Simulation summary

the cristobalite-type germanium dioxide(101) surface (space group P4_12_12, no. 92) (8.2 Å thick) was studied in optB86b-vdW, where its calculated band gap equals 3.48 eV. In experiments on bulk GeO2 (rutile, P42/mnm), the band gap is 4.6 eV.
PbSnSTe (space group C2/m) was studied in HSE06, where its calculated band gap equals 0.51 eV.
Within HSE06, the (100) surface of Fe2PtNi (space group I4/mmm) (3.6 Å film) is found to have a calculated band gap of 0.00 eV.
the Co3Fe4(0001) surface (space group R-3m, no. 166) (5.7 Å thick) was studied in HSE06, where its calculated band gap equals 0.00 eV.
Within HSE06+D3(BJ), a sheet of Ta2TiPt2Se10 (space group Cm) (1 layer) is found to have a calculated band gap of 0.00 eV.
Bi4NiCo3Zr4 (space group P-43m, no. 215) was studied in r2SCAN, where its calculated band gap equals 0.00 eV.
Within HSE06, the Pd7Ti(100) surface (space group I4/mmm, no. 139) (9.7 Å thick) is found to have a calculated band gap of 0.00 eV.
the Sn5In(010) surface (space group Cmmm, no. 65) (21.6 Å thick) was studied in PBEsol, where its calculated band gap equals 0.00 eV.
Within HSE06, the Tl3Ca(111) surface (space group Pm-3m, no. 221) (5.5 Å thick) is found to have a calculated band gap of 0.00 eV. Experimentally, bulk Tl3Ca (Pm-3m) has a band gap of 0 eV (a metal, no gap).
the Bi2RuNaO6(001) surface (space group P2_1/c, no. 14) (4.0 Å thick) was studied in PBEsol+DMFT (remark: not the ground state), where its calculated band gap equals 0.86 eV.
Within TASK, a free-standing 2D crystal of Po3Bi2 (space group R-3m, no. 166) (number of layers: 3) is found to have a calculated band gap of 0.58 eV.
Pd5PtGeSi2 (space group Amm2, no. 38) was studied in vdW-DF-cx, where its calculated band gap equals 0.00 eV.
The (110) surface of LiScPdSn (space group F-43m) (11.4 Å film) was studied in HISS+SOC, where its calculated band gap equals 0.00 eV.
InAlPt5Pd (space group Immm, no. 71) was studied in r2SCAN+D3(BJ), where its calculated band gap equals 0.00 eV.
A (11-20) slab of KCs4H5 (~9 Å thick, indexed on the ordered crystal's axes) was studied in HSEsol, where its calculated band gap equals 2.90 eV.
Within HSE06+D3(BJ), a free-standing 2D crystal of RuAg2Br6 (space group R-3, no. 148) (1L nanosheet) is found to have a calculated band gap of 0.82 eV.